Calculated properties

MgTiCo₂ (No. 123) by r2SCAN meta-GGA → mean spins by Hirshfeld partitioning (Co) 0.96 μB
La₃Fe₂Al₃ (No. 12) by r2SCAN meta-GGA → magnetic ordering (Curie) temperature 334 K, magnon stiffness constant D 424 meV Å², A_exch 3.3 pJ/m
LaTiSbO₆ (No. 149), p-type conduction by HSE06+SOC (remark: The holes are so heavy that they may hop rather than move in bands, which the calculation assumes) → Seebeck coefficient at 300 K and a carrier concentration of 1e+18 cm⁻³ 800 μV/K, Seebeck coefficient at 300 K and a carrier concentration of 1e+19 cm⁻³ 602 μV/K, Seebeck coefficient at 300 K and a carrier concentration of 1e+20 cm⁻³ 404 μV/K, Seebeck coefficient at 300 K and a carrier concentration of 1e+21 cm⁻³ 210 μV/K
Ba₄Sn₃O₁₀ (No. 139), fluorine at the oxygen position, site 4e at 0 0 0.21, in the growth that favours it most by r²SCAN with HSE06 band edges → E_form (E_F at midgap) -0.80 eV
ThNF (thorium nitride fluoride) (No. 166), nitrogen on the fluorine site, in the growth that favours it most by r²SCAN with HSE06 band edges → E_form (E_F at midgap) 0.43 eV
Fe5Co3 (Immm) by r²SCAN+SOC → magneto-crystalline anisotropy energy density K_MCA 0.030 MJ/m³, anisotropy energy E_ani 0.0022 meV per magnetic atom
chalcopyrite copper indium telluride, on the r2SCAN+rVV10 structure by r²SCAN+rVV10 with independent particles and G0W0's gap (remark: at long wavelengths) → index of refraction (n) 3.23, birefringence 0.0851; vs lab value: refractive index = 3.05 (300 K, long-wavelength limit)
GdLu₃S₆ (No. 11) by r²SCAN+SOC → orbital magnetic moment of gadolinium with spins along the b axis 0.017 μ_B, orbital contribution to the Gd magnetic moment with spins oriented along [0.11 0 1] 0.016 μ_B
tetragonal HfH₂(112) on cubic In₂O₃(100) by r²SCAN+rVV10 (remark: this method failed a lab check: work of separation) → work of separation 2.86 J/m2
CaZn2Si2O7·H2O (Aea2) by r2SCAN meta-GGA (remark: signs depend on the cell's orientation) → electro-optic coefficient r23 -0.04 pm/V, electro-optic coefficient r51 0.03 pm/V
Sc₄Pd₂PtAu (No. 166), gold-197 Mössbauer spectra by r2SCAN meta-GGA → quadrupole splitting ΔE_Q of Au -0.06 mm/s, EFG tensor eigenvalue V_zz for Au -0.59 ×10²¹ V/m², quadrupole asymmetry parameter for gold 0.00
TaN(101̄1) (P6̄2m) deposited on eulytine-type Bi₄Ge₃O₁₂(110) by r²SCAN+rVV10 with HSE06 band edges (remark: this method failed a lab check: a barrier's change between two metals on one substrate) → barrier height Φ_Bn 1.64 eV
zeta-vanadia (No. 12) by r2SCAN meta-GGA → V rms displacement from equilibrium along a, ⟨u_a²⟩^(1/2), at 298 K 0.084 angstrom, rms displacement u_rms of V along [010] at T = 298 K 0.066 angstrom, √⟨u_c²⟩ of V at 298 K 0.073 angstrom, O rms displacement from equilibrium along a, ⟨u_a²⟩^(1/2), at 298 K 0.103 angstrom, rms displacement u_rms of O along [010] at T = 298 K 0.102 angstrom, √⟨u_c²⟩ of O at 298 K 0.097 angstrom
Ni₂PtAu (No. 123) by r²SCAN+SOC → orbital moment μ_L of Ni for spins parallel to the c axis 0.036 μ_B, orbital moment μ_L of Pt for spins parallel to the c axis 0.112 μ_B, orbital moment per Ni atom (M ∥ a) 0.023 μ_B, orbital moment per Pt atom (M ∥ a) 0.124 μ_B
Cr2FeNi (Cmm2) by r2SCAN meta-GGA → d_NN(Fe–Ni) 2.41 angstrom, NN Cr–Cr separation 2.49 angstrom, d_NN(Cr–Ni) 2.49 angstrom
Na₃FeIn₂O₆ (No. 12) by r²SCAN+SOC → magneto-crystalline anisotropy energy density K_MCA 0.031 MJ/m³, anisotropy energy E_ani 0.028 meV per magnetic atom